Crystal & Theory & net spin moment [μ_B/atom] \\
\hline
MoPt2-type Pt₂V & BLYP & 0.00 \\